Calculated properties

HISS run on m-hafnium dioxide, gold at the hafnium position, N↑ − N↓ equivalent to 1 μB at q = -4 and 0 μB at q = -5 (remark: it has rearranged away from the named sites; one charge is never the lowest (negative U); an unsure charge correction; such values missed their lab check) finished: vertical emission energy for radiative electron capture at charge state -4 = 0.11 eV, E_abs for electron photoemission to the conduction band from q = -5 (vertical) = 2.89 eV